With HSE06 on r²SCAN geometries, we obtain for an In atom (bonded to 5 O; 3.81 Å from the defect) at interstitial H (charge -1; as H on metal; nearest metals Ga at 1.6 Å, In at 2.0 Å, Ga at 2.9 Å, Ga at 3.1 Å and Ga at 3.1 Å) in reduced-density amorphous InGaZnO4 (ρ = 5.24 g cm⁻³) (remark: such values missed their lab check, which had only other elements; a learned potential made the glass; usually not the lowest form at this charge; the sign means little, as η is near 1) a ¹¹⁵In NQCC (C_Q) of 201 MHz.